DFT results

crystal; symmetry; system; experimental value; method; remark; E_vac − E_CBM [eV]
zinc-blende copper(I) chloride; -; (1 1 0) slab, film 9.4 angstroms in thickness; -; r2SCAN; -; 3.89
theta-alumina; C2/m; (0 0 1) slab, film 10.9 angstroms in thickness; Al2O3 (phase not stated): electron affinity 1 eV; rSCAN; -; 3.53
quartz (silica); P3_221; (0001) slab, film 10.9 angstroms in thickness; SiO2 (amorphous): electron affinity 0.9 eV (298 K); PBEsol; -; 4.65
ScAlN2; R-3m; (10-10) surface, 3.5 Å film; -; LDA; -; 2.98
HfSiO4 (hafnium silicate); Pmn2_1; (1 0 0) slab, film 8.9 angstroms in thickness; -; PBEsol; -; 2.53
GaTe (gallium telluride); -; 2D form; -; AM05; -; 3.61
chalcopyrite CuInS2; I-42d; (110) surface, 5.9 Å film; CuInS2 (chalcopyrite, I-42d): electron affinity 4.04 eV; PBE; -; 4.29
diamond (carbon); -; (1 1 1) slab, 18.6 Å film with H-terminated surfaces; -; PBE; -; 0.82
ordered Ga0.5Al0.5P; P3m1; (11-20) slab, film 5.8 angstroms in thickness; -; LDA; -; 4.67
Na3AsS4 (sodium thioarsenate); P-42_1c; (0 0 1) slab, film 18.0 angstroms in thickness; -; rev-vdW-DF2; -; 4.48
ordered Sc0.75In0.25N; R-3m; (11-20) slab, film 8.0 angstroms in thickness; -; PBE; -; 3.18
SbP (antimony phosphide); -; 2D form, at an in-plane biaxial strain of +4.5%; -; PBE; doubtful; 4.27
HfZrO4; Cmmm; (100) surface, 10.2 Å film; -; PBEsol; -; 4.41
Ga2NP; Pmn2_1; (1 0 0) slab, film 7.0 angstroms in thickness; -; LDA; -; 3.98
GaSe (gallium selenide); -; 2D form; -; MS2; -; 3.58
ordered Ge0.5Sn0.5O2; P2_1/c; (0 0 1) slab, film 7.7 angstroms in thickness; -; revPBE; -; 5.76
AlGaInSb3; Imm2; (1 0 0) slab, film 11.1 angstroms in thickness; -; HSE06@PBE; -; 3.81
ScAl3O6; P-3m1; (10-10) surface, 5.4 Å film; -; HSE06; -; 2.92
In4GaSb5; R3m; (11-20) surface, 4.6 Å film; -; PBE; -; 3.79
BaCuFTe; P4/nmm; (1 0 0) slab, film 8.6 angstroms in thickness; -; PBEsol; -; 1.93
N-melilite (N4O3Si3Y2); -; (1 0 0) slab, film 7.6 angstroms in thickness; -; PBE; -; 2.99
GeO4Pb; Cmmm; (0 1 0) slab, film 6.9 angstroms in thickness; -; revPBE+D3(BJ); -; 7.05
In2S3 (indium sulfide); R-3m; 2D form, layer count 3; -; LDA; -; 6.19
ordered Ge0.5Si0.5O2; Cmmm; (1 0 0) slab, film 6.1 angstroms in thickness; -; PBEsol; -; 5.01